Computed values

trigonal TaZrSe₄ (P3̄m1, no. 164)
functional: PBE+D3(BJ)
volumetric mass density: 7.155 g cm⁻³
nearest-neighbor distance averaged over all atoms: 2.644 Å
unit cell dimension a: 3.535 Å
⟨d_NN⟩ (Zr site, 6-fold coordination): 2.669 Å

defect chalcopyrite CdAl₂Te₄
functional: PBE
volumetric mass density: 4.758 g cm⁻³
nearest-neighbor distance averaged over all atoms: 2.690 Å
unit cell dimension a: 6.287 Å
c: 11.95 Å
⟨d_NN⟩ (Al site, 4-fold coordination): 2.660 Å
experiment: density = 5.1 g/cm³ (defect chalcopyrite, structure uncertain), a = 6.01, c = 12.2 Å

orthorhombic Co₂Al₁₃Cd (Amm2, no. 38)
functional: PBE
volumetric mass density: 3.755 g cm⁻³
nearest-neighbor distance averaged over all atoms: 2.574 Å
unit cell dimension a: 8.954 Å
lattice parameter b: 5.356 Å
c: 10.71 Å
⟨d_NN⟩ (Cd site, 12-fold coordination): 2.933 Å

rhombohedral Hf₂ZrV₂O₁₀ (R3m, no. 160)
functional: PBEsol
volumetric mass density: 7.966 g cm⁻³
nearest-neighbor distance averaged over all atoms: 2.066 Å
unit cell dimension a: 3.486 Å
c: 42.18 Å
⟨d_NN⟩ (V site, 8-fold coordination): 2.066 Å

fcc titanium
functional: PBE
volumetric mass density: 4.568 g cm⁻³
nearest-neighbor distance averaged over all atoms: 2.909 Å
unit cell dimension a: 4.113 Å
shortest Ti nearest-neighbor distance: 2.909 Å
experiment: Ti (fcc, Fm-3m): a = 4.02 Å (film, nanostructure, nanocrystalline, initial growth stage, ion-beam sputtered); Ti (hex, P63/mmc): density = 4.51 g/cm³

trigonal SnPd₂Te₄Se₂ (P3m1, no. 156)
functional: PBE+D3(BJ)
volumetric mass density: 7.661 g cm⁻³
nearest-neighbor distance averaged over all atoms: 2.743 Å
unit cell dimension a: 4.015 Å
c: 15.53 Å
⟨d_NN⟩ (Sn site, 6-fold coordination): 2.976 Å

monoclinic ordered InSbSe₀.₅Te₂.₅ (Cm, no. 8)
functional: PBE+D3(BJ)
volumetric mass density: 6.606 g cm⁻³
nearest-neighbor distance averaged over all atoms: 2.913 Å
unit cell dimension a: 19.61 Å
lattice parameter b: 4.205 Å
c: 7.308 Å
conventional unit-cell parameter β: 96.85 degrees

rock salt sodium iodide
functional: r2SCAN
volumetric mass density: 3.710 g cm⁻³
nearest-neighbor distance averaged over all atoms: 3.225 Å
unit cell dimension a: 6.450 Å
⟨d_NN⟩ (I site, 6-fold coordination): 3.225 Å
experiment: density = 3.67 g/cm³ (nominal density), a = 6.473 Å (rocksalt, 298 K)

hexagonal Ni₃TlTe₃ (P6₃/m, no. 176)
functional: PBEsol
volumetric mass density: 8.588 g cm⁻³
nearest-neighbor distance averaged over all atoms: 2.645 Å
unit cell dimension a: 9.091 Å
c: 4.124 Å
⟨d_NN⟩ (Ni site, 10-fold coordination): 2.573 Å

Sc2PbSnO6 (P4/mmm)
functional: PBEsol
volumetric mass density: 6.075 g cm⁻³
nearest-neighbor distance averaged over all atoms: 2.151 Å
unit cell dimension a: 4.119 Å
c: 8.246 Å
⟨d_NN⟩ (Sc site, 12-fold coordination): 2.922 Å

trigonal In₂AgF₃ (P3̄m1, no. 164)
functional: PBEsol
volumetric mass density: 6.372 g cm⁻³
nearest-neighbor distance averaged over all atoms: 2.579 Å
unit cell dimension a: 3.959 Å
c: 7.573 Å
⟨d_NN⟩ (In site, 6-fold coordination): 2.679 Å

MoReSn2Te8 (P3m1)
functional: rev-vdW-DF2
volumetric mass density: 7.584 g cm⁻³
nearest-neighbor distance averaged over all atoms: 2.896 Å
unit cell dimension a: 3.671 Å
c: 28.91 Å
⟨d_NN⟩ (Te site, 3-fold coordination): 2.899 Å